1. ScAuGe (Pnma): r²SCAN formation energy per atom -0.76 eV/atom
2. TiIrPtZn (I$\bar{4}$m2): r²SCAN formation energy per atom -0.85 eV/atom
3. HoBi$_2$O$_4$I (P4/mmm): r²SCAN formation energy per atom -2.11 eV/atom
4. PrDyO$_2$(OH)$_2$ (Pm): r²SCAN formation energy per atom -2.79 eV/atom
5. InGa$_2$CrS$_6$ (C2/c): r²SCAN formation energy per atom -0.82 eV/atom
6. Sr$_2$NiRh$_4$Sb$_3$ (P$\bar{4}$m2): r²SCAN formation energy per atom -0.64 eV/atom
7. C$_{26}$H$_{18}$I$_2$N$_2$Pd (P$\bar{1}$): r²SCAN+rVV10 formation energy per atom 0.00 eV/atom
8. Sc6Fe (Pnma): r²SCAN formation energy per atom 0.07 eV/atom